PBEsol on HSE06 geometries gives the zinc-hydrogen pair (Zn_Al–H_i) in 2H-AlN (charge -1, spin 1/2, about Cs symmetry, nucleus: Al with 4 N at 1.84 to 1.91 Å, 3.9 Å from the atom with the most spin, mean of 2 alike) (remark: this charge is never the stable one) a ²⁷Al nuclear quadrupole coupling constant (NQCC) of -3.77 MHz and an atomic spin population (Voronoi partitioning) of 0.015 electrons.